In2S4Te [I4/m, #87], neutral vacant Te site (Va_Te), 28 atoms per supercell, pure elements as reference by r²SCAN -> defect formation energy 2.3 eV
dipotassium hexabromoosmate [C2/m, #12] by vdW-DF-C09 -> net spin moment 0.2 μB per atom
Pd3Se4 [C2/m] by SevenNet-0 (machine-learned potential) -> formation energy per atom -0.3 eV per atom
Au3Zn [R-3m, #166], substitutional Pt on the Au site (Pt_Au) (next to 9 Au and 3 Zn), with 3.7% platinum by GGA-PBEsol -> electronic DOS in a window of about ±0.4 eV centered on the Fermi energy 0.292 states/eV per atom
AsIn3Sb2 [P-4m2, #115], substitutional Sn on the In site (Sn_In) (site 3 of 4), 1 out of 12 by SCAN+rVV10 (remark: doubtful: it includes the strain energy of another functional's geometry) -> substitution energy 0.8 eV
Ga2MgTe4 [C2, #5] by GGA-PBEsol -> conduction-band effective mass 0.33 m_0
Hg3S6Se2Zn5 [P3m1, #156], neutral vacant Se site (Va_Se) (site 1 of 2), 48-atom host supercell by HISS -> calculated largest energy gap near the Fermi level 1.592 eV, calculated HOMO-LUMO gap 1.592 eV
Ga3Ni2RhZr3 (10-10) surface [P-62m, #189], 6.0 Å thick by r²SCAN+rVV10 -> γ_surf 2.6 J/m²
Au3BiMg2 (110) surface [P4/mmm, #123], 9.4 Å thick by HSE (remark: doubtful) -> electronic DOS in a window of about ±0.2 eV centered on the Fermi energy 0.260 states/eV per atom
BaCs2I4 (100) surface [C2/m, #12], 13.4 Å thick by r²SCAN -> mean NN distance 3.567 Å, film thickness measured between the outermost atomic centers 11.83 Å, closest atom–atom distance 3.416 Å
Al2Cu2InNi2 [Amm2, #38] by r²SCAN -> electronic DOS in a window of about ±0.4 eV centered on the Fermi energy 0.352 states/eV per atom, ΔH_mix relative to Ni2Cu2Al3 (I4mm) and Ni2Cu2In3 (I4mm) 46.39 meV atom⁻¹
Sc2IrAl [P4/mmm], (110) surface, 4.7 Å film by BEEF-vdW -> electron work function 4.0 eV